Computed values

We ran PBE on chalcopyrite AgGaSe2 and found that its theoretical band-gap energy is 0.2 eV. Measurements on it find a band gap of 1.83 eV.

When MgZnO2 [R-3m] is calculated with HSE06, the theoretical band-gap energy is 4.5 eV. In the lab, Mg0.5Zn0.5O (alloy) shows a band gap of 4.5 eV (film).

We ran r²SCAN+D4 on Cl2O3 [P21] and found that its theoretical band-gap energy is 2.1 eV.

When Lu2B4O8(C2O4) [C2] is calculated with DD-r²SCANH with spin-orbit coupling, the theoretical band-gap energy is 7.4 eV.

When Ba2 Lu2 S5 [Cmc21] is calculated with HSE06, the theoretical band-gap energy is 2.3 eV.

We ran PBE0 on half-Heusler TiPtGe and found that its theoretical band-gap energy is 2.4 eV.

We ran HSE06 on LuYS3 [Pnma] and found that its theoretical band-gap energy is 3.1 eV.

When Ag1 Na1 Te1 [F-43m] is calculated with HSEsol, the theoretical band-gap energy is 1.3 eV.

We ran HSE06 on Au4 I2 Te1 [C2/m] and found that its theoretical band-gap energy is 1.3 eV.

When F6 Hf1 Mg1 [P312] is calculated with r²SCAN0, the theoretical band-gap energy is 11.4 eV.

When Cs2TiTe3 [Cmcm] is calculated with HSE06, the theoretical band-gap energy is 1.2 eV.

When N1 Pa1 Th3 [Pm-3m] is calculated with r2SCAN, the theoretical band-gap energy is 0.0 eV.